formula & system & theory & remark & result \\
\hline
H in-diffusion saddle point at the (111)-oriented Rh surface & H coverage 1.8 atoms/nm², between the most stable surface site and the most stable subsurface site up to 2.15 Å deep & rev-vdW-DF2 & - & maximum host-atom displacement 0.14 Å; host strain energy E$_{strain}$ 0.24 eV \\
atomic N on the stepped Ir(211) surface & 1.4 N atoms per nm², energetically preferred site & rev-vdW-DF2 & - & maximum host-atom displacement 0.17 Å; host strain energy E$_{strain}$ 0.35 eV \\
subsurface interstitial P under the Al-terminated θ-CuAl2(001) surface & 1.4 P atoms/nm², most stable site 2.15 to 4.3 Å deep & rev-vdW-DF2 & a whole plane shifted sideways, so it may depend on the slab's size; metastable, as a structure with a displaced host atom lies lower & maximum host-atom displacement 1.40 Å; host strain energy E$_{strain}$ 2.21 eV \\
the transition state for diffusion of O into the Al/Sc-terminated Al3Sc(111) surface & 1.1 O atoms/nm², between its most stable site on the surface and that up to 2.15 Å deep & rev-vdW-DF2 & - & maximum host-atom displacement 0.48 Å; host strain energy E$_{strain}$ 0.48 eV \\
subsurface interstitial N under the W(110) surface & 1.8 N atoms/nm², most stable site 2.15 to 4.3 Å deep & rev-vdW-DF2 & - & maximum host-atom displacement 0.48 Å; host strain energy E$_{strain}$ 1.73 eV \\
subsurface interstitial H under the stepped Mo(321) surface & 1.8 H atoms/nm², most stable site 2.15 to 4.3 Å deep & rev-vdW-DF2 & - & maximum host-atom displacement 0.09 Å; host strain energy E$_{strain}$ 0.19 eV \\
subsurface H interstitial in NiSi(111) (Ni/Si termination) & axes b < a < c, the most weakly bound atom of an adsorbed layer of 10.4 H atoms/nm² (8 per cell), with the others left on the surface, most stable site up to 2.15 Å deep & rev-vdW-DF2 & - & greatest distance moved by a host atom under the combined influence of the cell's H atoms 1.37 Å; total host strain energy E$_{strain}$ from all H atoms in the cell 1.26 eV \\
atomic H on the Co/Si-terminated CoSi2(110) surface & 1.2 H atoms/nm², most stable site & rev-vdW-DF2 & - & maximum host-atom displacement 0.15 Å; host strain energy E$_{strain}$ 0.08 eV \\
transition state for diffusion of F into the Si-terminated C54-TiSi2(111) surface & axes a < b < c, 1.5 F atoms/nm², between its most stable site up to 2.15 Å deep and that 2.15 to 4.3 Å deep & rev-vdW-DF2 & the clean surface is partly reconstructed & maximum host-atom displacement 0.68 Å; host strain energy E$_{strain}$ 2.11 eV \\
transition state for diffusion of N into the Si-terminated tetragonal MoSi2(112) surface & N coverage 1.2 atoms/nm², between the most stable subsurface sites at depths of up to 2.15 Å and 2.15–4.3 Å & rev-vdW-DF2 & - & maximum host-atom displacement 0.41 Å; host strain energy E$_{strain}$ 1.09 eV \\
activated complex for phosphorus diffusion into the aluminum-terminated (110) face of Al$_3$Ta & 1.4 P atoms/nm², between its most stable site on the surface and that 2.15 to 5 Å deep & rev-vdW-DF2 & the saddle leads to a state with a displaced host atom & maximum host-atom displacement 1.55 Å; host strain energy E$_{strain}$ 4.34 eV \\
C in-diffusion saddle point at the (0001)-oriented Ru surface & C coverage 1.7 atoms/nm², between the most stable surface site and the most stable subsurface site up to 2.15 Å deep & rev-vdW-DF2 & - & maximum host-atom displacement 0.32 Å; host strain energy E$_{strain}$ 1.34 eV \\
atomic P on the Ni-terminated δ-Ni2Si(100) surface & axes b < a < c, 1.9 P atoms/nm², most stable site & rev-vdW-DF2 & - & maximum host-atom displacement 0.80 Å; host strain energy E$_{strain}$ 0.86 eV \\
H_ad on the (111) face of Cu & H coverage 9.9 atoms/nm² (5 per cell), most weakly bound adatom at its most stable site, the rest staying adsorbed & rev-vdW-DF2 & - & greatest distance moved by a host atom under the combined influence of the cell's H atoms 0.11 Å; total host strain energy E$_{strain}$ from all H atoms in the cell 0.11 eV \\
subsurface interstitial H under the Al/Ir-terminated IrAl(110) surface & 2.0 H atoms/nm², most stable site 2.15 to 4.3 Å deep & rev-vdW-DF2 & - & maximum host-atom displacement 0.19 Å; host strain energy E$_{strain}$ 0.41 eV \\
subsurface nitrogen occupying an interstitial position in Si-terminated TaSi$_2$(10$\bar{1}$2) & areal nitrogen concentration 1.0 nm⁻², lowest-energy configuration with the atom in the first 2.15 Å below the surface & rev-vdW-DF2 & - & maximum host-atom displacement 0.74 Å; host strain energy E$_{strain}$ 1.06 eV \\
atomic Si on the ferromagnetic Co(0001) surface & 2.1 Si atoms per nm², energetically preferred site & rev-vdW-DF2 & - & maximum host-atom displacement 0.06 Å; host strain energy E$_{strain}$ 0.06 eV \\
subsurface interstitial C under the Al/Rh-terminated RhAl(110) surface & 1.3 C atoms/nm², most stable site up to 2.15 Å deep & rev-vdW-DF2 & - & maximum host-atom displacement 0.83 Å; host strain energy E$_{strain}$ 1.15 eV \\